First-principles data

formula; symmetry; method; DOS at EF [per eV per atom]
orthorhombic YMo3B7; Pnma; DFT-r2SCAN; 0.24
tetragonal GdAg2; I4/mmm; DFT-r2SCAN; 0.36
hexagonal SrZn2; P6/mmm; DFT-r2SCAN; 0.70
orthorhombic Ta2Nb3O12; Pbcn; DFT-r2SCAN; 0.32
tetragonal YMg2Rh2; P4/mbm; DFT-r2SCAN; 0.30
cubic Ni5GaSe8; F-43m; DFT-r2SCAN; 0.35
cubic SrCa3Ni; Pm-3m; DFT-r2SCAN; 0.51
Cu9Au2Ge; P4/mmm; DFT-r2SCAN; 0.30
tetragonal Cu3Ag5; P4mm; DFT-r2SCAN; 0.27
orthorhombic Ce2OsN3; Immm; DFT-r2SCAN; 0.59
cubic CeMnNi4; F-43m; DFT-r2SCAN; 0.45
orthorhombic LiSmSn2; Cmcm; DFT-r2SCAN; 0.27
orthorhombic Ca5Sn2; Ibam; DFT-r2SCAN; 0.054
cubic Y2PdGa6; Fm-3m; DFT-r2SCAN; 0.24
rhombohedral La2Co2Zn15; R-3m; DFT-r2SCAN; 0.35
Sc2TiRu3; P4/mmm; DFT-r2SCAN; 0.58